Calculated properties

According to r²SCAN, interstitial hydrogen in a monoclinic HfO₂(010) stack between TiN(001) electrodes (embedded 3.1 Å in the electrode at interface 1, 9.4×10¹³ cm⁻²) (remark: one site in one model) has a H–Ti bond length, the shortest bond of the H atom of 1.71 Å and a Bader effective charge of the H atom (negative = electrons gained) of -0.37 e.
At the HSE06 level, O-site N near the a-HfO₂/a-InGaZn₄O₇ interface (2.7 Å from interface 1 on the amorphous InGaZn₄O₇ side) (remark: one site in one model; a metastable level; the glass itself may hold the carrier; includes a wider rearrangement of the stack; this method missed its lab check) shows a defect level (+2/+1) above EV of a-InGaZn₄O₇ of 2.15 eV.
At the r2SCAN+rVV10 level, orthorhombic Pca2₁ HfO₂ with Zr on 50% of cation sites, the dopants ordered in consecutive neighbouring cation planes perpendicular to the polar phase's a axis (Hf₁₆Zr₁₆O₆₄ cell at zero stress, coherent polarization reversal along the Pbcm pathway, O ions moving across the cation planes) (remark: this method missed its lab check; real films switch at far lower fields) shows a homogeneous-switching coercive field from the path's steepest slope, forward of 15.5 MV/cm and an intrinsic Ec from the steepest slope of the path (backward) of 15.5 MV/cm.
At the DD-PBE0 level, F on O's site in amorphous In2O3 (at an O site originally bonded to In at 2.15 Å, In at 2.17 Å, In at 2.20 Å, In at 2.33 Å) (remark: a learned potential made the glass; not checked against measurements; one site in one model) shows an energy change on filling the oxygen vacancy from ½F₂ (charge 0 before and +1 after, Fermi level at the conduction band edge, negative if favourable) of -4.06 eV and an energy change on filling the oxygen vacancy from ½F₂ (charge +2 before and +1 after, Fermi level at the conduction band edge, negative if favourable) of -4.12 eV.
According to PBEsol, orthorhombic Pca2_1 HfO₂ with Y and Sc on 6.25% and 6.25% of the cation sites and compensating V_O on 3.12% of the O sites (zero stress, single Hf₂₈Y₂Sc₂O₆₂ SQS cell, homogeneous polarization switching with polar and spacer layers interchanged) (remark: not checked against measurements) has a polarization switching barrier of 42.6 meV per formula unit, an energy of the switched state relative to the initial state, with the dopant sites unchanged of 18.4 meV per formula unit and a Psp (half the switching charge along c) of 45.2 μC/cm².
At the ωB97M-V//r2SCAN+rVV10 level, the reaction [C5H7O2]* + Ru(EtCp)2 → EtCp* + [C5H7O2]Ru(EtCp)* (Ru(EtCp)2 = bis(ethylcyclopentadienyl)ruthenium) at a full inhibitor layer of acetylacetone (enol) (bound by Hacac + OH* → C5H7O2* + H2O; 3.6 per nm²) on amorphous Al₂O₃ surface with an OH density of 7.2 nm⁻² (in-plane cell area 1.11 nm²) (remark: not checked against measurements; a surface atom is drawn up, over an unknown barrier; crowded by its periodic images; from a constrained structure, not a true saddle; one patch of a glass that a learned potential made; the slab has a lower form) shows an energy barrier with respect to the adsorbed state of 4.47 eV.
At the HSE06 ΔSCF level, a C atom (bonded to 1 H at 1.08 Å and 3 Si at 1.86 to 1.88 Å; bonded to the added H; 3.9 Å into the 4H-SiC from the interface at the Si face (0001) of 4H-SiC) (the lower in binding energy of 2 such) at a Si vacancy with added 4 H (charge 0; 3.2 Å into the 4H-SiC from the interface at the Si face (0001) of 4H-SiC) in a stack of SiO₂ on the (0001) and (000-1) surfaces of 4H-SiC (remark: atoms' shifts narrowly missed their lab check; one small model of the interface) shows a C 1s core-level shift (CLS) referenced to the average binding energy inside the 4H-SiC with the defect absent of 0.03 eV.
At the HSE06 on r2SCAN geometries level, an O atom (bonded to 1 In and 2 Ga at 1.88 to 2.30 Å) in amorphous In-Ga-Zn oxide (In:Ga:Zn = 4:1:1) (defect-free, quenched sample 1) (remark: such values missed their lab check; a learned potential made the glass) shows a ¹⁷O quadrupolar coupling constant C_Q of 4.17 MHz.